compound & space group & case & functional & result & experiment \\
\hline
Tl$_{6}$Pd & P4/mmm & - & HSE06 & density of states within about 0.2 eV of the Fermi level 0.400 states/eV per atom & - \\
ordered In$_{0.6}$Ga$_{0.4}$As$_{0.6}$Sb$_{0.4}$ & I$\bar{4}$m2 & -0.8% uniaxial strain along [100] & PBEsol & volume 28 Å³/atom & - \\
AlGa$_{2}$In$_{3}$P$_{6}$ & Pm & at 6 GPa & GLLB-SC & mean electron effective mass 0.38 m_e & - \\
hexagonal Li3Sb & P63/mmc & +3.6% biaxial strain in the (0001) plane, other dimensions held & GW (G0W0 from PBEsol) & computed band gap 1.2 eV & Li3Sb (hexagonal, P63/mmc): band gap 1.0 eV (n-type) \\